{"formula": "aqueous species Mn(NH3)3(H2O)3³⁺", "case": "octahedral, quintet", "xc": "B3LYP-D4/C-PCM with no outer waters", "shortest bond length from Mn to ammonia [Å]": 2.028, "longest bond length from Mn to ammonia [Å]": 2.037, "shortest bond length from Mn to water [Å]": 2.031, "longest bond length from Mn to water [Å]": 2.203}